* AlMn$_{2}$Nb (space group Fm$\bar{3}$m), neutral vacancy on the Nb sublattice (VNb), supercell of 32 atoms: DFT (PBE) average DOS within approximately ±0.4 eV of the Fermi level 0.749 states/eV per atom, spin polarization P close to the Fermi level -62.67 %, total spin magnetic moment of the cell 20.98 μB, highest spin magnetic moment among all atomic sites 2.032 μB
* CdNa$_{2}$Cl$_{4}$ (space group Pbam), (010) surface, 5.9 Å thick film: DFT (PBEsol) CBM depth below vacuum 3.00 eV
* Fe$_{2}$VTi (space group P4/mmm), (110) surface, 6.1 Å thick film: DFT (PBEsol) work function 4.58 eV
* Ti$_{2}$GeSi$_{3}$ (space group C222), neutral vacancy on the Ti sublattice (VTi) (site 3 of 3), 24-atom supercell, elemental reference states: MACE-MPA-0 (machine-learned potential) defect formation enthalpy ΔH$_{f}$ 3.28 eV
* MoWSTe$_{3}$ (space group P3m1), Ta substituting for Mo (TaMo), substitution level 1/4: DFT (PBE) (remark: doubtful: it includes the strain energy of another functional's geometry) substitution energy -0.89 eV
* Pt$_{3}$Cu$_{2}$La (space group Cmmm): SCAN (remark: doubtful: it includes the strain energy of another functional's geometry) formation energy per atom -0.74 eV atom⁻¹
* Sr3P4 (space group Fdd2), (010) surface, 8.6 Å film: r2SCAN meta-GGA CBM depth below vacuum 1.99 eV
* ZnHgS$_{2}$ (space group R3m), (11$\bar{2}$0) surface, 5.9 Å thick film: HSE06@PBE CBM depth below vacuum 3.98 eV
* Pb$_{2}$SnSiCGe$_{3}$ (space group Amm2), (010) surface, 20.7 Å thick film: DFT (PBEsol) γ$_{surf}$ 0.81 J m⁻²
* NiCoTi$_{2}$Si$_{2}$ (space group P2$_{1}$/m): MACE-MPA-0 (machine-learned potential) cell volume per atom 13.2 A^3/atom
* SnSi5C6 (space group P3m1), neutral Sn-on-Si antisite (site 4 of 5), 48-atom cell: DFT (PBE) calculated largest energy gap near the Fermi level 0.906 eV, calculated E$_{LUMO}$ − E$_{HOMO}$ 0.906 eV
* Ti$_{2}$SiGe (space group Cmmm): DFT (PBEsol) formation energy per atom -0.57 eV atom⁻¹
* InScYN$_{3}$ (space group C2/m), (100) surface, 14.7 Å thick film: r2SCAN meta-GGA CBM depth below vacuum 2.31 eV
* TiHfC$_{2}$ (space group R$\bar{3}$m), N substituting for C (NC), substitution level 1/14: r2SCAN meta-GGA average DOS within approximately ±0.4 eV of the Fermi level 0.139 states/eV per atom
* SnSi$_{7}$ (space group P$\bar{4}$3m), neutral vacancy on the Sn sublattice (VSn), supercell of 32 atoms: AM05 total spin magnetic moment of the cell 0.015 μB, highest spin magnetic moment among all atomic sites 0.001 μB
* Sn$_{2}$Ge$_{2}$S$_{3}$Te (space group Pm): HSE06 hybrid DFT calculated E$_{g}$ 0.70 eV